Simulation summary

GGA-PBEsol run on Ir3Co5 (Pmm2) (remark: doubtful) finished: DOS within ~0.2 eV of E_F = 1.218 states/eV per atom
HSE run on MnFe3PtPd (No. 25) finished: DOS within ~0.2 eV of E_F = 0.267 states/eV per atom, spin polarization P close to the Fermi level = -30.24 %, max. atomic spin moment m_s = 3.830 μB